Calculated properties

At the HSE06+D3 level, C6Al2Cl10N2S4 (space group P-1, #2) (at 0.5 GPa) shows a calculated E_gap of 1.50 eV.
According to evGW0@PBEsol, gamma-lead tetragermanate (+3.6% uniaxial strain along [100], other dimensions held) has a calculated E_gap of 5.32 eV.
According to PBEsol, MnRu3Ga4 (space group P4/mmm, #123) (on the lattice of MnFe3Ga4) has a calculated E_gap of 0.00 eV.
At the HSE06 level, PtCd8 (space group I4/mmm, #139) shows a calculated E_gap of 0.00 eV.
According to HSEsol, Ru2VO6 (space group P42/mnm) has a calculated E_gap of 0.00 eV.
According to r2SCAN, sodium zinc antimonide (NaZnSb) (space group P4/nmm, #129) (+1.5% biaxial strain in the (001) plane) has a calculated E_gap of 0.00 eV.
According to GFN1-xTB (tight binding), NbMo2S3Se3 (space group P3m1, #156) (+1% uniaxial strain along [1-100], other dimensions held) (remark: doubtful: it relaxed to a cell whose proportions differ from the given one's by over 8%) has a calculated E_gap of 0.00 eV.
At the LDA level, GaBSb2 (space group R3m, #160) shows a calculated E_gap of 0.00 eV.
According to HSE06, NaInHfF6 (space group P312, #149) has a calculated E_gap of 5.55 eV.
At the PBEsol level, Fe2Co2Cu5Au3 (space group Cm, #8) (-1% biaxial strain in the (001) plane) shows a calculated E_gap of 0.00 eV.
According to SCAN0, MgPb3TeS2Se (space group P1, #1) has a calculated E_gap of 1.86 eV.
At the HSE06 level, FeMg6Ge2 (space group P-62m, #189) shows a calculated E_gap of 0.00 eV.